IrAl (CsCl prototype), Σ5 (310)[001] symmetric tilt GB, Ir on Al site, substituting on the most open Al site, one antisite atom per 0.85 nm² | r²SCAN (remark: not checked against measurements) | segregation energy from a substitutional site in bulk IrAl (negative if bound) -1.76 eV